Simulation summary

When U2CoPtPb (Pmc21) is calculated with r²SCAN (remark: doubtful), the calculated band gap E<sub>g</sub> is 0.00 eV.
We ran MACE-MPA-0 (machine-learned potential) on Ta<sub>3</sub>MnB<sub>4</sub> (Pmm2, #25) and found that its bulk modulus is 287 GPa.
We ran DFT-LDA on IrCo<sub>3</sub>Ti<sub>2</sub> (R-3m, #166) (+2.25% shear strain between [11-20] and [0001]) and found that its density of states within about 0.2 eV of the Fermi energy is 1.414 states/eV per atom.
When MgS (P63mc) is calculated with GGA-PBEsol, the static ε<sub>r</sub> is 6.7. In experiments on MgS (rock salt, Fm-3m), the static permittivity is 11.